With rev-vdW-DF2, we obtain for HfPdGa2 (space group P4/mmm) a lowest optical-branch frequency at the BZ center (negative for an imaginary mode) of 96.07 1/cm.

Calculations on Al4NP3 (space group R3m) with r²SCAN yield a hole effective mass m_h* harmonically averaged over directions of 0.407 m_0.